DFT results

compound, space group, theory, result
Mg6Pt5Au, Cmmm, r2SCAN meta-GGA, single-crystal elastic constant C11 201 GPa; single-crystal elastic constant C12 88.9 GPa; single-crystal elastic constant C13 108 GPa; single-crystal elastic constant C22 200 GPa; single-crystal elastic constant C23 109 GPa; single-crystal elastic constant C33 161 GPa
Cs3InO3, P21/c, r²SCAN+rVV10, single-crystal elastic constant C46 2.2 GPa
C14H8CuN6O2, P-1, r²SCAN+rVV10, single-crystal elastic constant C45 -1.1 GPa; single-crystal elastic constant C46 -0.5 GPa; single-crystal elastic constant C56 1.3 GPa
Sc4Pt2AgZn, R-3m, r2SCAN meta-GGA, single-crystal elastic constant C11 182 GPa; single-crystal elastic constant C12 90.7 GPa; single-crystal elastic constant C13 82.6 GPa; single-crystal elastic constant C33 188 GPa; single-crystal elastic constant C44 38.4 GPa; single-crystal elastic constant C14 -10.9 GPa
MgZr2Pt9, P4/mmm, r2SCAN meta-GGA, single-crystal elastic constant C11 326 GPa; single-crystal elastic constant C12 175 GPa; single-crystal elastic constant C13 179 GPa; single-crystal elastic constant C33 323 GPa; single-crystal elastic constant C44 121 GPa; single-crystal elastic constant C66 118 GPa
CaInSn2Te4, P2/m, r²SCAN+rVV10, single-crystal elastic constant C44 31.4 GPa; single-crystal elastic constant C55 31.7 GPa; single-crystal elastic constant C66 20.5 GPa; single-crystal elastic constant C15 -11.4 GPa; single-crystal elastic constant C25 13.5 GPa; single-crystal elastic constant C35 0.8 GPa
BaAg2SnSb2, P-3m1, r²SCAN+rVV10, single-crystal elastic constant C11 99.3 GPa; single-crystal elastic constant C12 45.8 GPa; single-crystal elastic constant C13 38.7 GPa; single-crystal elastic constant C33 44.9 GPa; single-crystal elastic constant C44 25.4 GPa; single-crystal elastic constant C14 6.1 GPa
Ca3Pt2As4, C2/m, r2SCAN meta-GGA, single-crystal elastic constant C44 32.5 GPa; single-crystal elastic constant C55 57.0 GPa; single-crystal elastic constant C66 26.2 GPa; single-crystal elastic constant C15 -20.2 GPa; single-crystal elastic constant C25 -29.7 GPa; single-crystal elastic constant C35 -26.5 GPa